Formula & Symmetry & Theory & θ$_{D}$^el [K] \\
\hline
LuScGe$_{2}$O$_{7}$ & C2 & PBEsol & 420.4 \\
NaGeBiTe3 & P3m1 & PBEsol & 193.0 \\